Calculated properties

orthorhombic Cr5B2 (space group Cmmm, #65) was studied in r2SCAN, where its cell volume per atom equals 10.2 Å3/atom.